DFT results

Compound, Space group, Case, Theory, Remark, Result
amine-functionalized monoclinic HfO2(001) bearing 3.8 bridging NH2 and 3.8 bridging OH groups per square nanometer, -, "Sn atom (in C8H25N4Sn; bonded to 4 N, and to N of the surface) of reacted Sn(NMe2)4 (turned into C8H25N4Sn (with H from the slab, on Hf and N)), coverage 0.95 per nm²", PBEsol ΔSCF on r²SCAN+rVV10 geometries, "not checked against measurements; the surface is metastable, as it has a lower form; other products may be lower", Sn 3d5/2 binding-energy shift from the gas-phase Sn(NMe2)4 reference (Sn bonded to 4 N) -0.93 eV
V2N, "P-31m, no. 162", "germanium diffusion by exchange with a vacancy, on V's site, paired with a vacancy of V, rich limits set by the pure elements or spontaneous vacancies, ignoring other compounds", r2SCAN, this method missed its lab check; diffusion in real samples may be far faster, "activation energy of diffusion with equilibrium vacancies, V-rich 4.91 eV; activation energy of diffusion with equilibrium vacancies, N-rich 3.27 eV"
MoP, P-6m2, "Ti migration by the vacancy mechanism, on Mo's site, paired with a vacancy of Mo", r2SCAN, a structure wasn't relaxed in its final electronic state, q_Bader(Ti) at the transition state 1.43 e; magnetic moment of Ti at the transition state 0 μB; transition-state relaxation volume 5.9 Å^3; nearest titanium-phosphorus distance at the transition state 2.45 angstrom
HfZrO4, Pc, "La on Zr's site next to La on Zr's site, polar orthorhombic phase, Hf and Zr in alternate (001) planes, charge -1, spin 1/2, about C1 symmetry, nucleus: O with 1 O at 2.06 Å, 1 Hf at 2.08 Å, 1 Zr at 2.12 Å and 1 La at 2.30 Å, with the most spin", HSE06, this charge is never the stable one, p-orbital spin population in the atom's PAW sphere 0.454 electrons
interstitial H near the amorphous SiO2/β-Ga2O3(010) interface, -, "2.1 Å into the β-Ga2O3 from interface 2, bonded to 1 O at charge +1, bonded to 1 O at charge -1, Fermi level at the VBM of β-Ga2O3, against H2 molecules", r2SCAN, one site in one model; not checked against measurements, defect formation energy E_f for q = +1 -3.26 eV
zinc-blende ZnSe, "F-43m, no. 216", "native selenium interstitial (Se_i), in its lowest form at each charge", HSE06, not checked against measurements, "change in defect formation energy at -1.5% volumetric strain under hydrostatic deformation, charge state 0 173 meV; change in defect formation energy at +1.5% volumetric strain under hydrostatic deformation, charge state 0 -168 meV; formation energy relative to the unstrained crystal at -2% biaxial strain in the (001) plane, most stable orientation, defect charge 0 79 meV; formation energy relative to the unstrained crystal at +2% biaxial strain in the (001) plane, most stable orientation, defect charge 0 -302 meV; E_form(ε = -1%) − E_form(ε = 0), uniaxial σ ∥ [110], q = 0, lowest-energy orientation 21 meV; E_form(ε = +1%) − E_form(ε = 0), uniaxial σ ∥ [110], q = 0, lowest-energy orientation -77 meV"
amorphous InGaZnO_x (In/Ga/Zn molar ratio 1/3/2), -, "Zn atom (bonded to 4 O at 1.94 to 2.14 Å), defect-free, quenched sample 8", LAK on r²SCAN geometries, such values missed their lab check; a learned potential made the glass, QCC C_Q for Zn-67 25.0 MHz
an interstitial N2 molecule in amorphous In-Zn oxide (In:Zn = 2:1), -, mean over sites beside voids, r²SCAN + transition-state theory, a learned potential made the glass; not checked against measurements; a lower hop is often missed; one hop doesn't show how mobile it is, "log₁₀(k/s⁻¹) of the lowest-barrier N2 migration hop at 100 °C, q = 0 -6.0; log₁₀(k/s⁻¹) of the lowest-barrier N2 migration hop at 250 °C, q = 0 -0.7; log₁₀(k/s⁻¹) of the lowest-barrier N2 migration hop at 400 °C, q = 0 2.2"